Q: What does HSE06 ΔSCF on r2SCAN+rVV10 geometries give for an Al atom (bonded to 4 O of the surface) of the adsorbed product of the step O-H* + (O)2AlCl* → (O)3Al* + HCl (earlier: AlCl3 monomer binds at O-H and loses Cl as HCl, then the grafted group loses Cl as HCl to another O-H) on amorphous SiO₂ surface with OH at an areal density of 4.1 nm⁻² (surface concentration Γ = 0.69 nm⁻²) (remark: its lab check passed, but had no case like this; one small patch, and a learned potential made the glass; the surface is metastable, as it has a lower form; its calibration, in a metal, may not carry over; the product may have lower forms)?
A: The core-level Al 2p3/2 binding energy (from the vacuum level of the adsorbate-free surface, calibrated to one measured line) is 81.19 eV.

Task: estimate the PBEsol ΔSCF on r2SCAN+rVV10 geometries result for an Al atom (bonded to 3 Cl, and to O of the surface) of intact adsorbed AlCl3 on Ir(111), with a quarter layer of O in fcc hollows (2×2) (coverage 0.98 per nm²) (remark: its lab check passed, but had no case like this; its calibration, in a metal, may not carry over).
Answer: core-level Al 2p3/2 binding energy (from the Fermi level, calibrated to one measured line) 73.90 eV

Task: estimate the RPBE ΔSCF on r2SCAN+rVV10 geometries result for a surface Al atom (bonded to 6 Ru and 4 Al, and to Cl and Nb of the adsorbate; level with the adsorbate-free surface's top heavy atom) beside reacted NbCl5 (split into Cl3Nb (on Al and Ru) and 2 × Cl (on Al and Ru)) on pristine RuAl (110) facet (surface concentration Γ = 1.00 nm⁻²) (remark: its lab check passed, but had no case like this; its calibration, in a metal, may not carry over; other products may be lower).
Answer: core-level Al 2p3/2 binding energy (from the Fermi level, calibrated to one measured line) 72.51 eV

Task: estimate the RPBE ΔSCF on r2SCAN+rVV10 geometries result for a surface Al atom (bonded to 6 Al, and to N of the adsorbate; 0.7 Å above the adsorbate-free surface's top heavy atom) beside intact adsorbed SiMe3(NMe2) on clean Al(111) surface (surface concentration Γ = 0.91 nm⁻²) (remark: its lab check passed, but had no case like this).
Answer: core-level Al 2p3/2 binding energy (from the Fermi level, calibrated to one measured line) 73.15 eV and core-level Al 2p3/2 binding-energy shift (relative to the substrate's own line) 0.51 eV

Q: What does r2SCAN ΔSCF on r2SCAN+rVV10 geometries give for a surface Al atom (bonded to 3 N, and to Ru of the adsorbate; 0.2 Å below the adsorbate-free surface's top heavy atom; one of 2 alike) beside intact adsorbed RuCp2 on pristine AlN (101̄0) facet (surface concentration Γ = 1.08 nm⁻²) (remark: its lab check passed, but had no case like this; partly dissociated, with a bond stretched by over 18%; its calibration, in a metal, may not carry over)?
A: The core-level Al 2p3/2 binding energy (from the vacuum level of the adsorbate-free surface, calibrated to one measured line) is 78.27 eV.

Q: What does r2SCAN ΔSCF on r2SCAN+rVV10 geometries give for an Al atom (bonded to 2 C and Cl, and to O of the surface) of intact adsorbed AlMe2Cl on amorphous HfO₂ surface with OH at an areal density of 6.7 nm⁻² (surface concentration Γ = 0.84 nm⁻²) (remark: its lab check passed, but had no case like this; one small patch, and a learned potential made the glass; its calibration, in a metal, may not carry over)?
A: The core-level Al 2p3/2 binding energy (from the vacuum level of the adsorbate-free surface, calibrated to one measured line) is 77.48 eV.

Task: estimate the RPBE ΔSCF on r2SCAN+rVV10 geometries result for an Al atom (in C2H6AlCl; bonded to 2 C and Cl, and to 2 Si and 2 Ti of the surface) of reacted AlMe2Cl (inserted into a surface bond) on clean C54 TiSi₂(001) surface (surface concentration Γ = 0.64 nm⁻²) (remark: its lab check passed, but had no case like this; the thin slab distorts; the surface is metastable, as it has a lower form; its calibration, in a metal, may not carry over; other products may be lower).
Answer: core-level Al 2p3/2 binding energy (from the Fermi level, calibrated to one measured line) 73.67 eV

Q: What does r2SCAN ΔSCF on r2SCAN+rVV10 geometries give for a surface Al atom (bonded to 6 Ni and 4 Al, and to I of the adsorbate; 0.1 Å above the adsorbate-free surface's top heavy atom; one of 2 alike) beside intact adsorbed TiI4 on pristine NiAl (110) facet (surface concentration Γ = 1.08 nm⁻²) (remark: its lab check passed, but had no case like this; its calibration, in a metal, may not carry over; at best metastable, as a reacted form is lower)?
A: The core-level Al 2p3/2 binding energy (from the Fermi level, calibrated to one measured line) is 72.70 eV.

Q: What does PBEsol ΔSCF on r2SCAN+rVV10 geometries give for a surface Al atom (bonded to 5 O, and to O of the adsorbate; 1.9 Å below the adsorbate-free surface's top heavy atom) beside intact adsorbed benzaldehyde on amorphous Al₂O₃ surface with OH at an areal density of 7.2 nm⁻² (surface concentration Γ = 0.90 nm⁻²) (remark: its lab check passed, but had no case like this; one small patch, and a learned potential made the glass; the surface is metastable, as it has a lower form; its calibration, in a metal, may not carry over)?
A: The core-level Al 2p3/2 binding energy (from the vacuum level of the adsorbate-free surface, calibrated to one measured line) is 79.69 eV.

Task: estimate the r2SCAN ΔSCF on r2SCAN+rVV10 geometries result for an Al atom (bonded to 3 Cl, and to O of the surface) of intact adsorbed AlCl3 on amorphous InGaZnO₄ surface with OH at an areal density of 6.9 nm⁻² (surface concentration Γ = 0.86 nm⁻²) (remark: its lab check passed, but had no case like this; one small patch, and a learned potential made the glass; the surface is metastable, as it has a lower form; its calibration, in a metal, may not carry over; a bond of the surface opens).
Answer: core-level Al 2p3/2 binding energy (from the vacuum level of the adsorbate-free surface, calibrated to one measured line) 79.48 eV

Q: What does HSE06 ΔSCF on r2SCAN+rVV10 geometries give for an Al atom (bonded to 2 C and Cl, and to N of the surface) of intact adsorbed AlMe2Cl on a-Si₃N₄ surface at coverages of 4.3 nm⁻² for NH₂ and 4.3 nm⁻² for NH (surface concentration Γ = 0.86 nm⁻²) (remark: its lab check passed, but had no case like this; one small patch, and a learned potential made the glass; the surface is metastable, as it has a lower form; its calibration, in a metal, may not carry over)?
A: The core-level Al 2p3/2 binding energy (from the vacuum level of the adsorbate-free surface, calibrated to one measured line) is 76.95 eV.

Task: estimate the r2SCAN ΔSCF on r2SCAN+rVV10 geometries result for an Al atom (bonded to 3 O) of gaseous trimethoxoaluminium (Al(OMe)3) (isolated molecule) (remark: its lab check passed, but lacked some of these elements; its calibration, in a metal, may not carry over).
Answer: core-level Al 2p3/2 binding energy (from the vacuum level, calibrated to one measured line) 80.25 eV

Q: What does PBEsol ΔSCF on r2SCAN+rVV10 geometries give for an Al atom (bonded to 3 Cl) of gaseous aluminium trichloride (AlCl3) (isolated molecule) (remark: its lab check passed, but lacked some of these elements; its calibration, in a metal, may not carry over)?
A: The core-level Al 2p3/2 binding energy (from the vacuum level, calibrated to one measured line) is 82.41 eV.

Task: estimate the r2SCAN ΔSCF on r2SCAN+rVV10 geometries result for an Al atom (in CH3Al; bonded to C, and to 3 Si and 3 Co of the surface) of reacted AlMe3 (split into CH3Al (on Co and Si) and 2 × CH3 (on Si)) on bare CoSi2(111), ending in a Si-Co-Si trilayer (coverage 0.91 per nm²) (remark: its lab check passed, but had no case like this; its calibration, in a metal, may not carry over; other products may be lower).
Answer: core-level Al 2p3/2 binding energy (from the Fermi level, calibrated to one measured line) 72.60 eV

Q: What does RPBE ΔSCF on r2SCAN+rVV10 geometries give for an Al atom (in CH3AlCl; bonded to C and Cl, and to Ni and Si of the surface) of reacted AlMe2Cl (split into CH3AlCl (on Ni and Si) and CH3 (on Si)) on bare NiSi(010), in the setting Pnma, whose b is the shortest axis (coverage 0.89 per nm²) (remark: its lab check passed, but had no case like this; the thin slab distorts; the surface is metastable, as it has a lower form; its calibration, in a metal, may not carry over; other products may be lower)?
A: The core-level Al 2p3/2 binding energy (from the Fermi level, calibrated to one measured line) is 72.87 eV.

Q: What does r2SCAN ΔSCF on r2SCAN+rVV10 geometries give for an Al atom (bonded to 2 C and Cl, and to N of the surface) of intact adsorbed AlMe2Cl on pristine TiN (100) facet (surface concentration Γ = 0.86 nm⁻²) (remark: its lab check passed, but had no case like this; its calibration, in a metal, may not carry over)?
A: The core-level Al 2p3/2 binding energy (from the Fermi level, calibrated to one measured line) is 74.09 eV.